[r2SCAN ΔSCF] rutile SnO2 (space group P42/mnm), Nb on Sn's site, charge +1, atom: Sn with 6 O at 2.04 to 2.12 Å, 3.2 Å from the defect (remark: such values missed their lab check, which had only other elements): Sn 3d core-level binding energy shift from the defect-free crystal = 0.50 eV, initial-state component of the tin 3d XPS chemical shift, referenced to the defect-free host = 0.55 eV, core-hole screening component of the tin 3d XPS chemical shift vs. the defect-free crystal = -0.05 eV
[HSE06 ΔSCF on r2SCAN geometries] diamond cubic Si (space group Fd-3m), Se on Si's site next to Sn on Si's site, charge 0, atom: Sn with 3 Si at 2.52 Å and 1 Se at 2.70 Å, part of the defect (remark: such values missed their lab check, which had only other elements; one k-point can split like atoms by about 0.3 eV): Sn 3d core-level binding energy shift relative to substitutional Sn on the Si site in charge state 0 = 0.43 eV
[r2SCAN ΔSCF] m-HfO2, complex of Sn substituting for Hf and the O vacancy, charge +2, on the O site with 3 Hf at 2.04 to 2.14 Å, atom: Sn with 6 O at 2.02 to 2.15 Å, part of the defect (remark: such values missed their lab check, which had only other elements): Sn 3d core-level binding energy shift relative to substitutional Sn on the Hf site in charge state 0 = 0.62 eV, initial-state contribution to the Sn 3d core-level shift relative to substitutional Sn on the Hf site in charge state 0 = 0.62 eV, core-hole screening contribution to the Sn 3d binding-energy shift with respect to substitutional Sn_Hf with charge 0 = 0.00 eV